DFT results

Formula  System  Theory  Remark  Result
regular Ge–Ge pair bond in the near-interface region of GeO₂ on Ge(001)  1.1 Å into the Ge from interface 1, total charge 0, reaction: Ge-Ge + H2 → Ge-H + H-Ge  DFT-r2SCAN  one path at one site in one model; the reactants have a lower arrangement; not checked against measurements  energy of the initial state relative to the neutral site alone and H2 in the gas 0.72 eV
ordinary Al–O bond in the vicinity of the interface of amorphous Al₂O₃ on amorphous InGa₃Zn₂O₈  1.9 Å into the amorphous Al2O3 from interface 1, total charge 0, reaction: Al-O + H2 → Al-H + H-O  RPBE  one path at one site in one model; the bonds that change differ from those named; not checked against measurements  energy of the initial state relative to the neutral site alone and H2 in the gas 2.07 eV; energy of the transition state relative to the neutral site alone and H2 in the gas 2.99 eV
ordinary In–O bond in the vicinity of the interface of amorphous SiO₂ on amorphous InGaZnO₄  1.8 Å into the amorphous InGaZnO4 from interface 1, total charge 0, reaction: In-O + H2 → In-H + H-O  DFT-HSE06  one path at one site in one model; not checked against measurements  energy of the initial state relative to the neutral site alone and H2 in the gas 0.88 eV; energy of the transition state relative to the neutral site alone and H2 in the gas 1.14 eV; energy of the final state relative to the neutral site alone and H2 in the gas 1.00 eV
an O vacancy near the interface of nitrided SiO2 on Si(001)  1.2 Å into the amorphous SiO2 from interface 1, total charge 0, reaction: Si-Si + H2 → Si-H + H-Si  RPBE  one path at one site in one model; not checked against measurements  energy of the initial state relative to the neutral site alone and H2 in the gas 0.23 eV; energy of the transition state relative to the neutral site alone and H2 in the gas 2.74 eV; energy of the final state relative to the neutral site alone and H2 in the gas 0.84 eV
O vacancy near the SiO₂/GaN interface, polar faces of GaN  0.7 Å into the amorphous SiO2 from interface 1, the Ga face, (0001), of GaN against SiO2, total charge 0, reaction: the O vacancy + H2 → 2 H on its cations  RPBE  one path at one site in one model; not checked against measurements  energy of the initial state relative to the neutral site alone and H2 in the gas 0.29 eV; energy of the transition state relative to the neutral site alone and H2 in the gas 0.62 eV; energy of the final state relative to the neutral site alone and H2 in the gas -0.83 eV
an O vacancy near the interface of Si4O5N2 on Si(001)  1.9 Å into the amorphous Si4O5N2 from interface 1, total charge 0, reaction: Si-Si + H2 → Si-H + H-Si  HISS  one path at one site in one model; not checked against measurements  energy of the initial state relative to the neutral site alone and H2 in the gas 0.38 eV; energy of the transition state relative to the neutral site alone and H2 in the gas 2.38 eV; energy of the final state relative to the neutral site alone and H2 in the gas 0.02 eV
a regular Hf-O bond near the interface of monoclinic HfO2(001) on amorphous SiO2  0.3 Å into the monoclinic HfO2 from interface 1, total charge 0, reaction: Hf-O + H2 → Hf-H + H-O  DFT-HSE06  one path at one site in one model; not checked against measurements  energy of the initial state relative to the neutral site alone and H2 in the gas 0.10 eV; energy of the transition state relative to the neutral site alone and H2 in the gas 1.77 eV; energy of the final state relative to the neutral site alone and H2 in the gas 1.16 eV
regular Si-O bond near the interface of SiO2 on Si0.5Ge0.5(001) strained to Si  0.6 Å into the Si0.5Ge0.5 from interface 1, total charge 0, reaction: Si-O + H2 → Si-H + H-O  r2SCAN+rVV10  one path at one site in one model; the reactants have a lower arrangement; not checked against measurements  energy of the initial state relative to the neutral site alone and H2 in the gas 0.12 eV
a-HfO₂/a-In₃GaZn₂O₈ interface with a nearby oxygen vacancy  1.2 Å into the amorphous In3GaZn2O8 from interface 1, total charge 0, reaction: the O vacancy + H2 → 2 H on its cations  r2SCAN+rVV10  one path at one site in one model; not checked against measurements  energy of the initial state relative to the neutral site alone and H2 in the gas 0.18 eV; energy of the transition state relative to the neutral site alone and H2 in the gas 1.36 eV; energy of the final state relative to the neutral site alone and H2 in the gas -0.19 eV
an O vacancy near the interface of amorphous Al2O3 on amorphous InGaZnO4  1.6 Å into the amorphous InGaZnO4 from interface 2, total charge 0, reaction: the O vacancy + H2 → 2 H on its cations  DFT-r2SCAN  one path at one site in one model; not checked against measurements  energy of the initial state relative to the neutral site alone and H2 in the gas 0.64 eV; energy of the transition state relative to the neutral site alone and H2 in the gas 1.83 eV; energy of the final state relative to the neutral site alone and H2 in the gas 0.89 eV
O vacancy near the HfO₂/SiO₂/Si₀.₇₅Ge₀.₂₅(001) interface (Si₀.₇₅Ge₀.₂₅ strained to Si)  1.2 Å into the amorphous SiO2 from interface 1, the upper (001) face of Si0.75Ge0.25 against SiO2, total charge 0, reaction: Si-Si + H2 → Si-H + H-Si  RPBE  one path at one site in one model; not checked against measurements  energy of the initial state relative to the neutral site alone and H2 in the gas 0.00 eV; energy of the transition state relative to the neutral site alone and H2 in the gas 2.20 eV; energy of the final state relative to the neutral site alone and H2 in the gas -0.32 eV
oxygen vacancy (V_O) in the vicinity of the β-Ga₂O₃(2̄01)/amorphous SiO₂ interface  1.0 Å into the β-Ga2O3 from interface 1, total charge 0, reaction: the O vacancy + H2 → 2 H on its cations  r2SCAN+rVV10  one path at one site in one model; not checked against measurements  energy of the initial state relative to the neutral site alone and H2 in the gas -0.05 eV; energy of the transition state relative to the neutral site alone and H2 in the gas 1.68 eV; energy of the final state relative to the neutral site alone and H2 in the gas -0.21 eV
O vacancy near the interface of HfO₂ on SiO₂ on Si(001)  4.5 Å into the amorphous HfO2 from interface 2, the first interface of SiO2 with HfO2, total charge 0, reaction: the O vacancy + H2 → 2 H on its cations  DFT-HSE06  one path at one site in one model; not checked against measurements  energy of the initial state relative to the neutral site alone and H2 in the gas -0.01 eV; energy of the transition state relative to the neutral site alone and H2 in the gas 0.29 eV; energy of the final state relative to the neutral site alone and H2 in the gas -1.71 eV
V_O near the SiO₂/Si₀.₇₅Ge₀.₂₅(001) interface, Si₀.₇₅Ge₀.₂₅ strained to Si  5.7 Å into the amorphous SiO2 from interface 1, total charge 0, reaction: Si-Si + H2 → Si-H + H-Si  DFT-r2SCAN  one path at one site in one model; not checked against measurements  energy of the initial state relative to the neutral site alone and H2 in the gas 0.55 eV; energy of the transition state relative to the neutral site alone and H2 in the gas 2.22 eV; energy of the final state relative to the neutral site alone and H2 in the gas -1.17 eV
S vacancy near the interface of amorphous HfO₂ on monolayer MoS₂  1.5 Å into the monolayer MoS2 from interface 1, total charge 0, reaction: the S vacancy + H2 → 2 H on its cations  r2SCAN+rVV10  one path at one site in one model; not checked against measurements  energy of the initial state relative to the neutral site alone and H2 in the gas 0.14 eV; energy of the final state relative to the neutral site alone and H2 in the gas -0.29 eV
an S vacancy near the interface of amorphous SiO2 on monolayer MoS2  1.5 Å into the monolayer MoS2 from interface 1, total charge 0, reaction: the S vacancy + H2 → 2 H on its cations  HISS  one path at one site in one model; not checked against measurements  energy of the initial state relative to the neutral site alone and H2 in the gas -0.05 eV; energy of the final state relative to the neutral site alone and H2 in the gas -0.35 eV